Computed values

[HSE06 hybrid DFT] InSnSb (space group #160): density of states within about 0.2 eV of the Fermi level = 0.356 states/eV per atom
[HSE06 hybrid DFT] LaAu4In3 (space group P4/mmm): density of states within about 0.2 eV of the Fermi level = 0.400 states/eV per atom
[DFT-LDA] W₂Ru₅Pt (space group #38): density of states within about 0.2 eV of the Fermi level = 0.646 states/eV per atom
[r2SCAN+D3(BJ)] NbSiSe (space group #129), under biaxial strain of -1.6% in the (001) plane: density of states within about 0.2 eV of the Fermi level = 0.389 states/eV per atom, energy relative to the unstrained cell = 8.284 meV/atom, mean in-plane stress, positive in tension = -4.654 GPa
[r2SCAN meta-GGA] Nb₂Mo₂CN₃ (space group #156), uniaxial strain ε = -1.2% along [0001]: density of states within about 0.2 eV of the Fermi level = 0.387 states/eV per atom, energy relative to the unstrained cell = 2.839 meV/atom, uniaxial stress, positive in tension = -6.858 GPa
[WC] Nb₄Cr₂IrRh (space group #123): density of states within about 0.2 eV of the Fermi level = 0.713 states/eV per atom
[r2SCAN meta-GGA] Sr₂Ni₄Si₃ (space group #119) (remark: doubtful): density of states within about 0.2 eV of the Fermi level = 0.581 states/eV per atom
[BEEF-vdW] Fe₂Ni (space group #71), under biaxial strain of +1% in the (010) plane: density of states within about 0.2 eV of the Fermi level = 0.785 states/eV per atom, mean Fermi velocity = 3.217 10⁵ m/s, spin polarisation near the Fermi level = -62.87 %, largest spin moment on one atom = 2.582 μB
[DFT-LDA] Y3RuSn3Ge2 (space group P-62m): density of states within about 0.2 eV of the Fermi level = 0.552 states/eV per atom
[r2SCAN meta-GGA] Hf₆SnSi (space group #200), at the lattice parameters of Hf₆WSi: density of states within about 0.2 eV of the Fermi level = 1.083 states/eV per atom, shear modulus (Hill average) = 55.87 GPa, Young's modulus (Hill average) = 147.2 GPa, elastic constant C11 = 261.9 GPa, elastic constant C12 = 70.41 GPa, elastic constant C44 = 38.35 GPa
[OFR2] Y₅PAs₄ (space group #71), under biaxial strain of +2.4% in the (001) plane: density of states within about 0.2 eV of the Fermi level = 0.087 states/eV per atom
[DFT (PBEsol)] Pt₂Pd₂Co₅ (space group #12): density of states within about 0.2 eV of the Fermi level = 0.977 states/eV per atom, spin polarisation near the Fermi level = -62.68 %, largest spin moment on one atom = 1.835 μB